First-principles data

Formula; Symmetry; Method; Shear modulus [GPa]; Modulus of elasticity in tension [GPa]; Poisson's ratio; Theoretical density [g/cm^3]; Bulk modulus under hydrostatic loading [GPa]; Universal elastic anisotropy index
RhIrAl2; P4/mmm; r²SCAN; 120; 308; 0.28; 10.9; 234; 0.08
Cr1 Se3; P21/m; r2SCAN+rVV10; 11.9; 31.1; 0.30; 5.27; 23.1; 6.6
Ag1 Ga1 In2; Amm2; r²SCAN; 12.8; 35.6; 0.39; 7.69; 49.3; 1.0
Na1 O12 P4 Sm1; P21/c; r²SCAN; 36.4; 88.7; 0.22; 3.50; 52.1; 0.37
Ga7 La2 Zn1; P-4m2; r²SCAN; 35.5; 92.1; 0.30; 6.87; 75.1; 1.1
As2 Ba4 Te1; I41/amd; r2SCAN+rVV10; 9.2; 24.3; 0.32; 4.59; 20.8; 0.92
Ca1 In4 Mg2; I4/mmm; r²SCAN; 8.1; 22.9; 0.41; 5.22; 43.8; 4.8
C4 O1 Ti5; Immm; r²SCAN; 192; 460; 0.20; 5.01; 255; 0.01
Ca2InAlSe5; Cmc21; r2SCAN+rVV10; 20.8; 54.2; 0.30; 4.68; 45.3; 1.9
B2 Ni13 Y3; P6/mmm; r²SCAN; 82.6; 213; 0.29; 7.74; 169; 0.05
As2 Ba1 O8 Pt1; C2/m; r²SCAN; 34.2; 87.2; 0.28; 5.82; 56.6; 1.4
Fe1 Zn1 Zr4; P4/mcc; r²SCAN; 23.4; 65.2; 0.39; 6.86; 99.1; 0.29